| crystal | space group | system | theory | remark | result |
|---|---|---|---|---|---|
| β-silicon nitride | No. 176 | nearest-neighbor Ti_Si–V_N pair, charge -3, spin 1, on the N site with 3 Si at a mean 1.74 Å, about Cs symmetry, nucleus: Si with 4 N at 1.67 to 1.77 Å, 2.95 Å from the atom with the most spin, mean of 2 alike | HSE06 | the ground state is unsure | net spin on the atom (in its Voronoi cell) 0.024 electrons; net s spin on the atom (in its PAW sphere) 0.002 electrons; net p spin on the atom (in its PAW sphere) 0.003 electrons; net d spin on the atom (in its PAW sphere) 0.004 electrons |
| amorphous HfO₂ surface with an OH density of 6.7 nm⁻² | - | MoCl5 adsorbed on a full inhibitor layer of 3-hexyne (bound by hexyne + H* → C6H11*; 2.5 per nm²), less one molecule per cell,, 1.19 nm² cell | r²SCAN+rVV10 | one patch of a glass that a learned potential made | shortest distance from the molecule's Cl to the surface's H 2.05 Å; shortest distance from the molecule's Mo to the surface's O 2.28 Å; height of the precursor's Mo above the undisturbed layer's top heavy atom -2.2 Å; net Bader charge of the adsorbed molecule -0.90 e |
| Si(111):H with one H per top Si | - | etch step (*Si)GeI3 + HF(g) → *SiH + GeI3F(g) (HF breaking the last Ge-Si back bond), 1.15 nm² cell | HSE06-D3(BJ)//r²SCAN+rVV10 with a ωB97M-V cluster correction | r2SCAN+rVV10 missed its lab check on barriers | activation barrier (from the adsorbed state) 2.71 eV; transition-state energy (relative to the separated reactants) 2.50 eV; reverse barrier (from the adsorbed products) 2.49 eV |
| In on Si's site with added H near the interface of HfO2/SiO2 on Si0.75Ge0.25(001) strained to Si | - | 3.0 Å into the Si0.75Ge0.25 from interface 1, the upper (001) face of Si0.75Ge0.25 against SiO2 | HSE06 | one site in one model | net spin moment (charge state 0) 0.00 μB |
| reaction Ir(CH2CHCHCH2)(Cp)* + H* → Ir(CH2CHCHCH2)* + CpH* on Ir(111) | - | - | harmonic transition-state theory on rev-vdW-DF2 | this method missed its lab check on barriers; the path may rise further; only an estimate, as no saddle converged | log10 of the forward rate constant in s⁻¹ (200 °C, per site at unit coverages) 3.2; log10 of the forward rate constant in s⁻¹ (300 °C, per site at unit coverages) 5.1; log10 of the forward rate constant in s⁻¹ (400 °C, per site at unit coverages) 6.4; log10 of the backward rate constant in s⁻¹ (300 °C, per site at unit coverages) -16.5 |
| exchange reaction InF₃(g) + BH₃(g) → InHF₂(g) + BH₂F(g) | - | - | r²SCAN-D4//ωB97X-D3(BJ) | not checked against measurements | reaction enthalpy at 298 K -134.4 kJ/mol |
| Cl loss from adsorbed SiClN(C(CH₃)(NCH(CH₃)₂))(CH(CH₃)₂) to give SiN(C(CH₃)(NCH(CH₃)₂))(CH(CH₃)₂)* and Cl* on the Si termination of NiSi₂(111) | - | - | optB88-vdW//rev-vdW-DF2 | not checked against measurements | reaction energy (each species adsorbed separately) -0.19 eV |
| a single Pt adatom at a B step (with a triangular microfacet) of Pt(111) | - | - | RPBE | the same calculation in r2SCAN+rVV10 missed its lab check on barriers; the program warned about an electronic state | hopping barrier on the upper terrace 0.268 eV; hopping barrier along the step's foot 0.613 eV; barrier for descending the step by a hop, from its upper edge 0.596 eV; barrier for descending the step by exchange, from its upper edge 0.750 eV; Ehrlich-Schwoebel barrier by exchange (descent saddle less terrace saddle) 0.224 eV |